Task: estimate the r2SCAN meta-GGA result for CaPb2Sb2 (R-3m, no. 166).
Answer: compression modulus 30 GPa

Task: estimate the HSE06 hybrid DFT result for Mn2Ti3O8 (R-3m).
Answer: magnetization M 0.0 μB per atom